First-principles data

| compound | symmetry | system | method | result |
|---|---|---|---|---|
| cubic Mg₃AuN | Pm3̄m, No. 221 | neutral vacancy on the Au sublattice (VAu), 40-atom simulation cell | r2SCAN | density of states within about 0.4 eV of the Fermi level 0.299 states/eV per atom |
| Ni3CN | Cmcm | - | r2SCAN | density of states within about 0.4 eV of the Fermi level 0.535 states/eV per atom |
| tetragonal Hf₃ZrTi₂N₆ | P4/mmm, No. 123 | - | HSE06 | density of states within about 0.4 eV of the Fermi level 0.324 states/eV per atom |
| orthorhombic YIrGa | Pnma, No. 62 | - | HSE06 | density of states within about 0.4 eV of the Fermi level 0.489 states/eV per atom |
| triclinic Ba₂Ru₃O₁₀ | P1̄, No. 2 | neutral H interstitial (Hᵢ), 30-atom simulation cell | r²SCAN-L | density of states within about 0.4 eV of the Fermi level 0.557 states/eV per atom |
| tetragonal La₂Sb | P4/nmm, No. 129 | - | LDA | density of states within about 0.4 eV of the Fermi level 1.250 states/eV per atom |
| orthorhombic Cu₂GeS₃ | Imm2, No. 44 | Si-for-Ge substitution (SiGe), 1-in-5 replacement | PBEsol | density of states within about 0.4 eV of the Fermi level 0.141 states/eV per atom |
| trigonal Ti₂AgAl₃ | P3m1, No. 156 | neutral Ti-on-Ag antisite (TiAg), 24-atom simulation cell | r2SCAN | density of states within about 0.4 eV of the Fermi level 0.703 states/eV per atom |
| trigonal Sc₇Hf₂ | P3̄1m, No. 162 | neutral H interstitial (Hᵢ), 27-atom simulation cell | r2SCAN | density of states within about 0.4 eV of the Fermi level 1.421 states/eV per atom |
| Ir2InO6 | P-31m | neutral O vacancy, 27-atom cell | LDA | density of states within about 0.4 eV of the Fermi level 0.615 states/eV per atom; net spin moment of the cell 0.001 μB; largest spin moment on one atom 0.001 μB |
| La2Pd4Al3Si | P-4m2 | Pt substituting for Pd (site 2 of 3), 1 in 16 | r²SCAN+SOC | density of states within about 0.4 eV of the Fermi level 0.589 states/eV per atom |
| orthorhombic In₄B₄P₂Sb₃As₃ | Fmm2, No. 42 | - | LDA | density of states within about 0.4 eV of the Fermi level 0.103 states/eV per atom |
| orthorhombic PtNi₂Cu₅ | Pbam, No. 55 | Zn-for-Pt substitution (ZnPt), 1-in-4 replacement | r2SCAN | density of states within about 0.4 eV of the Fermi level 0.688 states/eV per atom |
| tetragonal Hf₂PdAu₃ | P4mm, No. 99 | Ti-for-Hf substitution (TiHf) (next to 9 Au and 1 Pd), 1-in-8 replacement | r2SCAN | density of states within about 0.4 eV of the Fermi level 0.330 states/eV per atom |
| tetragonal SrPdRhGe₂ | I4̄m2, No. 119 | - | LDA | density of states within about 0.4 eV of the Fermi level 0.619 states/eV per atom |
| tetragonal Ti₂NbSi₂ | P4/mbm, No. 127 | - | r2SCAN | density of states within about 0.4 eV of the Fermi level 0.477 states/eV per atom |
| D022 NbPd₃ | I4/mmm, No. 139 | Li-for-Pd substitution (LiPd) (site 1 of 2), 3.7% Li doping | PBEsol | density of states within about 0.4 eV of the Fermi level 0.507 states/eV per atom |
| 6R-TaSe₂ | - | - | r2SCAN | density of states within about 0.4 eV of the Fermi level 0.529 states/eV per atom |
| triclinic PdPt₁₁Te₆ | P1, No. 1 | distant pair | r²SCAN+SOC | density of states within about 0.4 eV of the Fermi level 0.444 states/eV per atom |
| tetragonal CoNi₃CuAl₅ | P4mm, No. 99 | neutral vacancy on the Ni sublattice (VNi) (site 2 of 3), 40-atom simulation cell | r2SCAN | density of states within about 0.4 eV of the Fermi level 0.342 states/eV per atom; spin polarisation near the Fermi level 1.70 %; net spin moment of the cell 2.875 μB; largest spin moment on one atom 0.860 μB |
| Zr4IrGa | I422 | neutral B interstitial, 24-atom cell | HSE06 | density of states within about 0.4 eV of the Fermi level 0.754 states/eV per atom |
| orthorhombic Cu₄Zn₂AlGa₃ | Pmm2, No. 25 | - | PBEsol | density of states within about 0.4 eV of the Fermi level 0.263 states/eV per atom; energy of mixing from Cu2ZnAl2 and Cu2ZnGa2 in the Pmmn structure 0.964 meV/atom |
| tetragonal MnIr₄Ga₃ | I4/mmm, No. 139 | - | PBEsol | density of states within about 0.4 eV of the Fermi level 0.339 states/eV per atom; spin polarisation near the Fermi level 56.98 %; largest spin moment on one atom 3.562 μB |
| trigonal HfV₃In₂C₂ | P3m1, No. 156 | Ti-for-vanadium substitution (Ti_V) (site 3 of 3), 1-in-12 replacement | optB88-vdW | density of states within about 0.4 eV of the Fermi level 0.629 states/eV per atom |